{"formula": "AgGaSSe", "sg": "Amm2, No. 38", "xc": "PBE+D3(BJ)", "remark": "without LO-TO splitting", "highest phonon wavenumber at q = 0 (without LO–TO splitting) [cm-1]": 292}